First-principles data

- amorphous InGaZnO4 quenched at 3 K/ps, O atom (bonded to 3 In and 1 Ga; 3.61 Å from the defect) at interstitial H (charge -1; as a hydroxyl; nearest metals Zn at 2.5 Å, Zn at 2.6 Å, Ga at 2.7 Å, Zn at 2.8 Å and Ga at 3.2 Å): r²SCAN (remark: such values missed their lab check; a learned potential made the glass; metals trap two of the electrons, and in HSE06 such forms are almost never as stable as charge +1; includes a lasting rearrangement of the glass) oxygen-17 quadrupolar coupling C_Q -2.15 MHz, quadrupolar asymmetry parameter ηQ 0.70
- a-In–Ga–Zn–O with cation ratio In:Ga:Zn = 5:1:6, O atom (neighbours Ga at 1.86 Å (which has 4 O), Zn at 2.03 Å (3 O), In at 2.15 Å (6 O), Zn at 2.45 Å (5 O); 3.5 Å from the defect) at an O vacancy holding one H (charge -1; as H on metal; the missing O was bonded to 2 In and 2 Zn; nearest metals Zn at 1.8 Å, In at 2.0 Å, Zn at 2.3 Å, In at 2.7 Å and In at 3.7 Å): r²SCAN (remark: such values missed their lab check; a learned potential made the glass; it may ionize in a larger cell; metals trap two of the electrons, and in HSE06 such forms are almost never as stable as charge +1) oxygen-17 quadrupolar coupling C_Q 4.15 MHz, quadrupolar asymmetry parameter ηQ 0.73
- amorphous In-Ga-Zn oxide (In:Ga:Zn = 1:1:2), O atom (bonded to 1 Ga and 3 Zn; 3.87 Å from the defect) at interstitial H (charge -1; as a hydroxyl; nearest metals Ga at 2.3 Å, Zn at 2.4 Å, Zn at 2.5 Å, Ga at 2.6 Å and In at 2.8 Å): LAK on r²SCAN geometries (remark: such values missed their lab check; a learned potential made the glass; metals trap two of the electrons, and in HSE06 such forms are almost never as stable as charge +1; includes a lasting rearrangement of the glass) oxygen-17 quadrupolar coupling C_Q -2.46 MHz
- amorphous In-Ga-Zn oxide (In:Ga:Zn = 2:1:2), O atom (bonded to 2 In and 2 Zn; 3.42 Å from the defect) at interstitial H (charge -1; as a hydroxyl; nearest metals Zn at 2.6 Å, In at 2.7 Å, In at 2.7 Å, Zn at 2.9 Å and In at 2.9 Å): r²SCAN (remark: such values missed their lab check; a learned potential made the glass; it may ionize in a larger cell; metals trap two of the electrons, and in HSE06 such forms are almost never as stable as charge +1) oxygen-17 quadrupolar coupling C_Q 1.31 MHz, quadrupolar asymmetry parameter ηQ 0.61